WZrS4, 2D sheet, in-plane uniaxial ε = +1%, ⊥ shortest lattice translation / PET-OMAD-S (machine-learned potential) / energy relative to the unstrained cell: 0.798 meV/atom / uniaxial stress, positive in tension: 0.791 N/m
Al2NP in P3m1, +1.5% biaxial strain in the (0001) plane, other dimensions held / r2SCAN / energy relative to the unstrained cell: 5.765 meV/atom / mean in-plane stress, positive in tension: 3.971 GPa